| Crystal | Symmetry | Method | Remark | Reciprocal of the direction-averaged inverse hole effective mass [m_e] | Largest local magnetic moment (spin contribution) [Bohr magnetons] |
|---|---|---|---|---|---|
| KLiMn3O6 | C2 | PBE+U | doubtful: the run may have ended in a false, metastable or unconverged electronic or spin state | 2.340 | 3.842 |